Computed values

DD-r2SCAN predicts that interstitial Cu in α-Al2O3 (R-3c) (net spin 1 μB at charge 0 and 0 μB at charge -1, in a metastable form at charge -1) (remark: one charge is never the lowest (negative U)) has a (0/−) CTL above the VBM of 8.73 eV and a (0/−) CTL below the CBM of 1.42 eV. RPBE predicts that a nickel adatom on gold (100) (remark: the same calculation in r2SCAN+rVV10 missed its lab check on metal adatoms) has an atomic adsorption energy with respect to the isolated atom (negative means binding) of -3.020 eV. DD-r2SCAN gives boron-site chromium (Cr_B) in zincblende boron nitride (spin magnetic moments of 3 and 4 μB in charge states 0 and -1, respectively) (remark: such values missed their lab check) a lattice relaxation energy in charge state 0, starting from the relaxed structure of charge state -1 of 0.60 eV, a Huang–Rhys factor for lattice relaxation after the charge-state change -1 → 0, evaluated in charge state 0 of 8.0, a ħω_eff, charge state q = 0, along the 0/-1 configuration coordinate of 64 meV, a lattice relaxation energy in charge state -1, starting from the relaxed structure of charge state 0 of 0.60 eV, a Huang–Rhys factor for lattice relaxation after the charge-state change 0 → -1, evaluated in charge state -1 of 7.8 and a ħω_eff, charge state q = -1, along the 0/-1 configuration coordinate of 65 meV. HSE06 hybrid DFT gives the silicon-silicon pair (Si_Hf–Si_Hf) in baddeleyite-type hafnia (most stable geometry for each charge state) (remark: not checked against measurements) a formation energy change ΔE_form of the defect in charge state 0 for a -1.5% hydrostatic change in cell volume of -57 meV, a formation energy change ΔE_form of the defect in charge state 0 for a +1.5% hydrostatic change in cell volume of 47 meV, a formation energy at +2% (001) biaxial strain relative to the unstrained crystal, q = 0 of 137 meV, a ΔE_f (q = 0) at -1% strain under uniaxial stress along [100] of 22 meV and a ΔE_f (q = 0) at +1% strain under uniaxial stress along [100] of -34 meV. r2SCAN+rVV10 predicts that the reaction Se-Se + HCl → Se-Cl + H-Se of one molecule with one Se-Se bond in GeSe2 in the amorphous state (at one 2.34 Å bond picked for a low transition state and for a low product, with the attacked Se bonded to 1 Se and 1 Ge, and the leaving Se to 1 Se and 1 Ge at an angle of 101° to the bond, with the molecule beside it, before it reacts) (remark: a learned potential made the glass) has a distance d between the Se at the site of attack and the leaving Se of 2.35 Å, a distance from the molecule-derived Cl to the attacked Se site of 3.67 Å, a separation of the migrating hydrogen from the molecule-derived chlorine of 1.32 Å and a r(leaving Se···transferred H) of 5.24 Å. GGA-PBEsol predicts that interstitial S at the ⟨100⟩ edge dislocation in cubic tantalum metal (Im-3m) (Burgers vector b = ⟨100⟩, ξ = ⟨011⟩, glide on (011), linear defect density of 1 per 9.3 Å) has a S nearest-neighbour distance at the dislocation core of 2.46 Å, a Löwdin charge on S at the dislocation core of 0.12 e, a distance of the lowest-energy site from the dislocation core centre of 1.2 Å and a ΔV/V (Voronoi) of its most favorable site in the clean core of 12.6 %. r2SCAN meta-GGA predicts that Sn on Si's site next to interstitial Cu in alpha-quartz SiO2 (P3221) (in its lowest form at each charge) (remark: not checked against measurements) has a trace of the relaxation volume tensor for q = +2, E_F at the VBM of 13.2 Å³ and a V_rel (q = +2, E_F = CBM) of 43.0 Å³. r2SCAN+rVV10 on rescaled rev-vdW-DF2 geometries predicts that the hydrogen atom adsorbed on the (100) surface of molybdenum (1.3 H atoms per nm², energetically preferred site) (remark: the same calculation in rev-vdW-DF2 missed its lab check on pure metals) has a ΔE_H = E(H*) − E(*) − ½ E(H2, gas) of -0.84 eV. r2SCAN meta-GGA gives a free-standing 0.64 nm diameter [10-10] nanowire of trigonal Pd2Al3 (P-3m1) (modeled as a periodic Al9Pd6 cell of 15 atoms) a broken-bond fraction of the ideal bulk-truncated structure (bulk bonds ≤ 3.08 Å) of 35 % and a fraction of atoms with CN < CN_bulk in the ideal bulk-truncated structure of 93 %. ωB97X-D3(BJ) gives the product complex of the gas-phase ligand exchange Pt(CH3)2(cod) + AlI3 → Pt(CH3)(cod)I + Al(CH3)I2 (singlet; cod: 1,5-cyclooctadiene) an aluminum–carbon distance for the bond that the reaction forms of 1.94 Å and an aluminum-carbon bond order from Mayer analysis for the bond that the reaction forms of 1.17. RPBE//rev-vdW-DF2 gives Al(C2H5)3 on Al/Sc-terminated Al3Sc(111) with preadsorbed acac (2.5 nm⁻²) (2.03 nm² cell, acac: acetylacetonate) (remark: the same calculation in rev-vdW-DF2 missed its lab check on clean surfaces; the clean surface's cell may differ in width) a change in E_ads with respect to the pristine surface (positive = less strongly bound) of 1.17 eV. r2SCAN meta-GGA gives an O atom (bonded to 1 In, 2 Ga and 1 Zn; to 1 In and 2 Ga without the defect; 3.55 Å from the defect) at an O vacancy holding one H (charge +1; as H on metal; the missing O was bonded to 2 Ga and 1 Zn; nearest metals Ga at 1.7 Å, Zn at 2.2 Å, Ga at 2.2 Å, Zn at 2.8 Å and Ga at 3.2 Å) in amorphous InGaZnO_x (In/Ga/Zn molar ratio 2/3/1) (remark: such values missed their lab check; a learned potential made the glass; includes a lasting rearrangement of the glass) a ¹⁷O NMR quadrupolar coupling parameter C_Q of 3.42 MHz and an electric field gradient asymmetry parameter of 0.70. r2SCAN+rVV10 gives the band of the Mo-O stretch of O bonded to Ga and Mo (the higher in wavenumber of 2 such; one mode per cell) at the reacting site after the step O-MoO2Cl* + H2O → O-MoO2(OH)* + HCl (earlier: MoO2Cl2 binds at O-H and loses Cl as HCl) on a-InGaZnO4 terminated by OH at an areal density of 6.9 nm⁻² (simulation cell of 1.2 nm²) (remark: such values missed their lab check in r2SCAN+rVV10; one small patch, and a learned potential made the glass; the product may have lower forms) a ν̃_harm of 922 cm-1 and a harmonic wavenumber with deuterium substituted for hydrogen of 918 cm-1. ωB97M-V/SMD//B3LYP-D4 predicts that the third transition state along the aqueous HF2⁻ etching pathway of silicon, modeled as Si-Si bond cleavage in the SiH(SiH3)2-SiH3 cluster (6 further explicit waters, etchant at 1 mol/L, associative path; at this point: 2 H transfers) has a Wiberg bond order between the central Si and the leaving Si of 0.04, an intrinsic atomic orbital (IAO) charge on the Si center of 0.68 e and a leaving Si atom charge (IAO) of -0.02 e. r2SCAN meta-GGA predicts that P trapped at a vacancy of Al in cubic Mo3Al (Pm-3n) (nearest neighbors of P: 12 Mo) has a Bader charge on P of -1.11 e and a Bader atomic volume of phosphorus of 16.1 Å³. r2SCAN meta-GGA predicts that the Cu-N pair (Cu on Rh's site and interstitial N) in cubic rhodium metal (Fm-3m) (supercell of 108 sites, pair distance 4.26 Å, 1 shared host neighbour, N with 6 neighbouring Rh) (remark: not checked against measurements) has a pair binding energy (positive when binding is favorable) of 0.046 eV.